DFT results

At the GGA-PBEsol level, TaMo$_3$S$_2$Se$_4$Te$_2$ (P3m1) shows an electronic density of states near the Fermi level (within about 0.4 eV) of 0.273 states/eV per atom.
At the MACE-MPA-0 (machine-learned potential) level, Ru$_2$NiCuAl$_2$ (P4mm) shows a Hill shear modulus of 89.14 GPa, a Hill-averaged Young's modulus of 230.3 GPa, a stiffness matrix element C11 of 261.5 GPa, a stiffness matrix element C12 of 148.9 GPa, a stiffness matrix element C13 of 142.2 GPa and a stiffness matrix element C33 of 271.1 GPa.